Computed values

Formula & System & Method & Remark & Thermochemical threshold E_th(0 K) [eV] \\
\hline
gas-phase DEA reaction MnH2 + e⁻ → MnH + H⁻ & - & PBE0-D3(BJ)//ωB97X-D3(BJ) & not checked against measurements; a ground state's spin is unsure & 2.29 \\
fragmentation of a free RhS molecule into Rh⁺ + S⁻ by inelastic electron scattering & - & CCSD(T)//ωB97X-D3(BJ) & not checked against measurements; some of this molecule's thresholds have a large triples correction; an atom's spin-orbit lowering may be too small & 8.96 \\
reaction WCl5(C2H4)(g) + e⁻ → WCl4(C2H4)⁺(g) + Cl⁻(g) + e⁻ & - & ωB97M-V//ωB97X-D3(BJ) & not checked against measurements & 6.96 \\
fragmentation of a free TaF molecule into Ta⁺ + F⁻ by inelastic electron scattering & - & r²SCAN-D4//ωB97X-D3(BJ) & not checked against measurements; an atom's spin-orbit lowering may be too small & 9.99 \\
gas-phase dissociative ionization e⁻ + Ti(NEt2)2 → Ti(NEt2)⁺ (rearranged) + NEt2 + 2 e⁻ & - & B2GP-PLYP-D3(BJ)//ωB97X-D3(BJ) & not checked against measurements & 9.13 \\
gas-phase ion-pair formation e⁻ + LaMe3 → LaMe2⁺ + CH3⁻ + e⁻ & - & r²SCAN-D4//ωB97X-D3(BJ) & not checked against measurements & 7.83 \\
gas-phase dissociative ionization e⁻ + InF3(NHMe2) → InF3 + HNMe2⁺ + 2 e⁻ & - & r²SCAN-D4//ωB97X-D3(BJ) & not checked against measurements & 9.61 \\
gas-phase electron-impact dissociative ionization Zr(GeH3)Cl3 + e⁻ → GeH3⁺ + ZrCl3 + 2e⁻ & - & PBE0-D3(BJ)//ωB97X-D3(BJ) & not checked against measurements & 10.33 \\
gas-phase electron-impact dissociative ionization GaH3(OH2) + e⁻ → H2O⁺ + GaH3 + 2e⁻ & - & PBE0-D3(BJ)//ωB97X-D3(BJ) & not checked against measurements & 12.86 \\
gas-phase dissociative ionization e⁻ + GaMe2(OSiMe3) → GaMe2 + OSiMe3⁺ (rearranged) + 2 e⁻ & - & r²SCAN-D4//ωB97X-D3(BJ) & not checked against measurements & 10.78 \\
reaction W(C2H4)(CO)4(g) + e⁻ → W(C2H4)(CO)3⁻(g) + CO(g) & - & r²SCAN-D4//ωB97X-D3(BJ) & not checked against measurements & 0.05 \\
gas-phase dissociative ionization e⁻ + ZnCl2(NCMe) → ZnCl(NCMe) + Cl⁺ + 2 e⁻ & NCMe: acetonitrile & PBE0-D3(BJ)//ωB97X-D3(BJ) & not checked against measurements & 17.49 \\
gas-phase dissociative ionization e⁻ + AlMe2(OSiH3) → AlMe2⁺ + SiH3O + 2 e⁻ & - & r²SCAN-D4//ωB97X-D3(BJ) & not checked against measurements & 11.90 \\
the gas-phase dissociative ionization e⁻ + C2HF5 → CHF2CF2 + F⁺ + 2 e⁻ & parent molecule: pentafluoroethane & PBE0-D3(BJ)//ωB97X-D3(BJ) & - & 22.64 \\
gas-phase dissociative ionization e⁻ + Nb(O)Me2 → NbMe2⁺ + O + 2 e⁻ & - & r²SCAN-D4//ωB97X-D3(BJ) & not checked against measurements & 14.47 \\
gas-phase dissociative electron attachment e⁻ + AlH(OMe) → AlH + OCH3⁻ & - & ωB97M-V//ωB97X-D3(BJ) & not checked against measurements & 1.77 \\
gas-phase dissociative ionization e⁻ + LaMeCl2 → LaCl2⁺ + CH3 + 2 e⁻ & - & CCSD(T)//ωB97X-D3(BJ) & not checked against measurements & 8.70 \\
electron-impact ion-pair formation from gas-phase AcOH yielding CH3CO⁺ and OH⁻ & parent molecule: acetic acid & PBE0-D3(BJ)//ωB97X-D3(BJ) & not checked against measurements & 10.08 \\
the gas-phase dissociative electron attachment e⁻ + SiHF2Br → SiF2Br + H⁻ & - & PBE0-D3(BJ)//ωB97X-D3(BJ) & not checked against measurements & 3.26 \\
gas-phase ion-pair formation e⁻ + RhCp(CO)(PF3) → RhCp(CO)⁺ + PF3⁻ + e⁻ & - & r²SCAN-D4//ωB97X-D3(BJ) & not checked against measurements & 9.55 \\
gas-phase dissociative electron attachment e⁻ + InMe2(CF3) → InMe(CF3) + CH3⁻ & - & ωB97M-V//ωB97X-D3(BJ) & not checked against measurements & 2.70 \\
the gas-phase dissociative electron attachment e⁻ + nHexNH2 → CH3CH2CH2CH2CH2CH2⁻ + NH2 & parent molecule: hexylamine & r²SCAN-D4//ωB97X-D3(BJ) & not checked against measurements & 3.38 \\
gas-phase electron-impact dissociative ionization e + SiF(NH2) → SiF⁺ + NH2 + 2e & - & CCSD(T)//ωB97X-D3(BJ) & not checked against measurements & 11.98 \\
gas-phase dissociative ionization e⁻ + InMe(SiH3) → InMe⁺ + SiH3 + 2 e⁻ & - & PBE0-D3(BJ)//ωB97X-D3(BJ) & not checked against measurements & 8.44 \\
gas-phase EI fragmentation pathway RhCl(NH2) + e⁻ → Rh(NH2) + Cl⁺ + 2e⁻ & - & B2GP-PLYP-D3(BJ)//ωB97X-D3(BJ) & not checked against measurements; a ground state's spin is unsure & 16.31 \\
gas-phase electron-impact dissociative ionization IrCl(CO) + e⁻ → CO⁺ + IrCl + 2e⁻ & - & r²SCAN-D4//ωB97X-D3(BJ) & not checked against measurements & 16.78 \\
dissociative electron capture by gaseous CH3CCl3 to give CH3CCl2⁻ and atomic chlorine & parent molecule: 1,1,1-trichloroethane & r²SCAN-D4//ωB97X-D3(BJ) & not checked against measurements & 1.85 \\
gas-phase dissociative electron attachment e⁻ + Ru(EtCp)Et(CO)2 → RuEt(CO)2 + EtCp⁻ & - & B2GP-PLYP-D3(BJ)//ωB97X-D3(BJ) & not checked against measurements & 2.44 \\
gas-phase ion-pair formation e⁻ + InMe(OSiMe3) → In(OSiMe3)⁺ + CH3⁻ + e⁻ & - & r²SCAN-D4//ωB97X-D3(BJ) & not checked against measurements & 8.91 \\
the gas-phase dissociative ionization e⁻ + AlCl(PH3) → Al(PH3)⁺ + Cl + 2 e⁻ & - & CCSD(T)//ωB97X-D3(BJ) & not checked against measurements & 10.38 \\
gas-phase EI fragmentation HfOCl + e⁻ → [HfO]⁺ + Cl + 2e⁻ & - & CCSD(T)//ωB97X-D3(BJ) & not checked against measurements & 11.98 \\
gas-phase dissociative electron attachment e⁻ + Ge(SiMe3)Cl3 → Ge(SiMe3)Cl2 + Cl⁻ & - & ωB97M-V//ωB97X-D3(BJ) & not checked against measurements & 0.32 \\